Computed values

C₆Ta₂TiW₃ (space group P4mm), substitutional vanadium impurity at the Ta site (site 2 of 2), site fraction 1/8 by PET-MAD-S 1.6 (machine-learned potential) => substitution energy E_sub 0.02 eV
Mg2InPN4 (space group Pmn21), Ge substituting for In, 1 in 8 by MACE-MPA-0 (machine-learned potential) => substitution energy E_sub 0.12 eV
Hf₂N₄NbV (space group P3m1), substitutional O impurity at the N site (next to 3 Nb and 3 V), site fraction 1/16 by PBEsol => substitution energy E_sub -1.10 eV
AlCa₂Pt₃Si₄ (space group C222), substitutional Pd impurity at the Pt site (4-fold site), site fraction 1/9 by r2SCAN (remark: doubtful: it includes the strain energy of another functional's geometry) => substitution energy E_sub 0.47 eV
Hg3SeTe2 (space group Imm2), Zn substituting for Hg (next to 2 Se and 2 Te), 1 in 15 by r²SCAN+SOC (remark: doubtful: it includes the strain energy of another functional's geometry) => substitution energy E_sub -0.72 eV
IrLaNi₂ (space group R3m), substitutional Ag impurity at the Ir site, site fraction 1/8 by SOGGA (remark: doubtful: it includes the strain energy of another functional's geometry) => substitution energy E_sub 0.85 eV
Al₂F₂K₂O₃ (space group C2/m), substitutional S impurity at the O site (4-fold site), site fraction 1/12 by r²SCAN+D4 (remark: doubtful: it includes the strain energy of another functional's geometry) => substitution energy E_sub 3.28 eV
GaN₅Sc₄ (space group I4/mmm), substitutional In impurity at the Sc site (site 2 of 2), site fraction 1/20 by vdW-DF-cx (remark: doubtful: it includes the strain energy of another functional's geometry) => substitution energy E_sub 5.09 eV
GeO₈Zr₃ (space group Fmm2), substitutional Br impurity at the O site (4-fold site), site fraction 1/16 by r2SCAN => substitution energy E_sub 6.76 eV
KCu3Se2 (space group C2/m), Mg substituting for Cu (9-fold site), 1 in 18 by PBEsol => substitution energy E_sub -0.73 eV
tetragonal N₃Nb₄, substitutional F impurity at the N site (site 1 of 2), site fraction 1/15 by SevenNet-0 (machine-learned potential) => substitution energy E_sub 0.16 eV
Ga₂NbV₂ (space group P4/mbm), substitutional Fe impurity at the vanadium site, site fraction 1/12 by PET-OMat-S (machine-learned potential) => substitution energy E_sub 0.62 eV
O₄Pb₃ (space group Pbam), substitutional Hf impurity at the Pb site (site 1 of 2), site fraction 1/12 by r2SCAN (remark: doubtful) => substitution energy E_sub -7.65 eV
S₆TaW₂ (space group Cm), substitutional N impurity at the S site (site 1 of 6), site fraction 1/30 by rVV10 => substitution energy E_sub 1.61 eV
BaCaPtAl (space group R3m), Sr substituting for Ba, 1 in 7 by HSE06 => substitution energy E_sub -0.13 eV
PZr (space group R3m), substitutional As impurity at the P site (site 2 of 2), site fraction 1/14 by OFR2 (remark: doubtful: it includes the strain energy of another functional's geometry) => substitution energy E_sub 0.68 eV